ScCoNiIn (F-43m) was studied in r²SCAN, where its Im ε_inter at ħω = 3 eV equals 10 and its Im ε_inter at ħω = 5 eV equals 8.7.
La2MgNiBi (P4/mmm) was studied in r2SCAN+rVV10, where its Im ε_inter at ħω = 3 eV equals 14 and its Im ε_inter at ħω = 5 eV equals 6.9.
Within r²SCAN, Mg2RhGa (P6_3/mmc) is found to have an Im ε_inter at ħω = 0.5 eV of 38, an Im ε_inter at ħω = 0.75 eV of 24, an Im ε_inter at ħω = 1 eV of 19, an Im ε_inter at ħω = 1.25 eV of 16, an Im ε_inter at ħω = 1.5 eV of 10 and an Im ε_inter at ħω = 2 eV of 13.
Within r²SCAN, Pt2Au3 (R-3m) is found to have an Im ε_inter at ħω = 0.5 eV of 117, an Im ε_inter at ħω = 0.75 eV of 78, an Im ε_inter at ħω = 1 eV of 41, an Im ε_inter at ħω = 1.25 eV of 28, an Im ε_inter at ħω = 1.5 eV of 20 and an Im ε_inter at ħω = 2 eV of 15.
Within r²SCAN, Ca3Au2Ga (P4/mmm) is found to have an Im ε_inter at ħω = 0.5 eV of 73, an Im ε_inter at ħω = 0.75 eV of 32, an Im ε_inter at ħω = 1 eV of 15, an Im ε_inter at ħω = 1.25 eV of 9.1, an Im ε_inter at ħω = 1.5 eV of 8.9 and an Im ε_inter at ħω = 2 eV of 4.6.
Within r²SCAN, La2MgSi3 (Fmmm) is found to have an Im ε_inter at ħω = 0.5 eV of 57, an Im ε_inter at ħω = 0.75 eV of 40, an Im ε_inter at ħω = 1 eV of 33, an Im ε_inter at ħω = 1.25 eV of 27, an Im ε_inter at ħω = 1.5 eV of 19 and an Im ε_inter at ħω = 2 eV of 13.
PtAgAu3 (C2/c) was studied in r²SCAN, where its Im ε_inter at ħω = 3 eV equals 9.8 and its Im ε_inter at ħω = 5 eV equals 4.9.
Within r²SCAN, Zr5Pb3 (P6_3/mcm) is found to have an Im ε_inter at ħω = 0.5 eV of 47, an Im ε_inter at ħω = 0.75 eV of 29, an Im ε_inter at ħω = 1 eV of 19, an Im ε_inter at ħω = 1.25 eV of 22, an Im ε_inter at ħω = 1.5 eV of 24 and an Im ε_inter at ħω = 2 eV of 20.
BaCa2Zn3 (P4/mmm) was studied in r²SCAN, where its Im ε_inter at ħω = 3 eV equals 5.4 and its Im ε_inter at ħω = 5 eV equals 3.5.
Zn3Al9S16 (R3m) was studied in r²SCAN, where its Im ε_inter at ħω = 3 eV equals 0.30 and its Im ε_inter at ħω = 5 eV equals 3.3.
Within r²SCAN, TaPd2Pt4 (C2/m) is found to have an Im ε_inter at ħω = 0.5 eV of 106, an Im ε_inter at ħω = 0.75 eV of 80, an Im ε_inter at ħω = 1 eV of 55, an Im ε_inter at ħω = 1.25 eV of 47, an Im ε_inter at ħω = 1.5 eV of 43 and an Im ε_inter at ħω = 2 eV of 26.
BaRhPdSi2 (I-4m2) was studied in r²SCAN, where its Im ε_inter at ħω = 0.5 eV equals 39, its Im ε_inter at ħω = 0.75 eV equals 20, its Im ε_inter at ħω = 1 eV equals 15, its Im ε_inter at ħω = 1.25 eV equals 15, its Im ε_inter at ħω = 1.5 eV equals 20 and its Im ε_inter at ħω = 2 eV equals 9.2.
Within r²SCAN, Sc3Zr2Bi3 (P6_3/mcm) is found to have an Im ε_inter at ħω = 3 eV of 11 and an Im ε_inter at ħω = 5 eV of 12.
Within r²SCAN, Zr3Ru2Pt (P4/mmm) is found to have an Im ε_inter at ħω = 3 eV of 14 and an Im ε_inter at ħω = 5 eV of 12.
Within r²SCAN, ordered LaGa0.5Al1.5 (Fmmm) is found to have an Im ε_inter at ħω = 0.5 eV of 12, an Im ε_inter at ħω = 0.75 eV of 13, an Im ε_inter at ħω = 1 eV of 16, an Im ε_inter at ħω = 1.25 eV of 22, an Im ε_inter at ħω = 1.5 eV of 19 and an Im ε_inter at ħω = 2 eV of 16.
CaPtZn (Cmcm) was studied in r²SCAN, where its Im ε_inter at ħω = 0.5 eV equals 77, its Im ε_inter at ħω = 0.75 eV equals 50, its Im ε_inter at ħω = 1 eV equals 24, its Im ε_inter at ħω = 1.25 eV equals 20, its Im ε_inter at ħω = 1.5 eV equals 18 and its Im ε_inter at ħω = 2 eV equals 9.2.
Cu2MgSbS4 (I-42m) was studied in r²SCAN, where its Im ε_inter at ħω = 3 eV equals 6.8 and its Im ε_inter at ħω = 5 eV equals 5.1.
PuRh2Si2 (I4/mmm) was studied in r²SCAN, where its Im ε_inter at ħω = 0.5 eV equals 33, its Im ε_inter at ħω = 0.75 eV equals 49, its Im ε_inter at ħω = 1 eV equals 40, its Im ε_inter at ħω = 1.25 eV equals 40, its Im ε_inter at ħω = 1.5 eV equals 34 and its Im ε_inter at ħω = 2 eV equals 18.
Within r²SCAN, Ba2ScPd7P3 (I-4m2) is found to have an Im ε_inter at ħω = 3 eV of 9.8 and an Im ε_inter at ħω = 5 eV of 6.0.
LaAgIn (P-6m2) was studied in r²SCAN, where its Im ε_inter at ħω = 3 eV equals 8.4 and its Im ε_inter at ħω = 5 eV equals 5.2.
Ba2CoPdN (P4/mmm) was studied in r²SCAN, where its Im ε_inter at ħω = 0.5 eV equals 17, its Im ε_inter at ħω = 0.75 eV equals 12, its Im ε_inter at ħω = 1 eV equals 12, its Im ε_inter at ħω = 1.25 eV equals 11, its Im ε_inter at ħω = 1.5 eV equals 12 and its Im ε_inter at ħω = 2 eV equals 17.
ScMgPd14 (P4/mmm) was studied in r²SCAN, where its Im ε_inter at ħω = 0.5 eV equals 86, its Im ε_inter at ħω = 0.75 eV equals 61, its Im ε_inter at ħω = 1 eV equals 50, its Im ε_inter at ħω = 1.25 eV equals 38, its Im ε_inter at ħω = 1.5 eV equals 26 and its Im ε_inter at ħω = 2 eV equals 20.
Within r²SCAN, ordered Ta0.25Nb0.75Ir (Pmma) is found to have an Im ε_inter at ħω = 0.5 eV of 84, an Im ε_inter at ħω = 0.75 eV of 56, an Im ε_inter at ħω = 1 eV of 42, an Im ε_inter at ħω = 1.25 eV of 31, an Im ε_inter at ħω = 1.5 eV of 24 and an Im ε_inter at ħω = 2 eV of 23.
Hf2ZrNbN (P4/mmm) was studied in r²SCAN, where its Im ε_inter at ħω = 3 eV equals 16 and its Im ε_inter at ħω = 5 eV equals 7.3.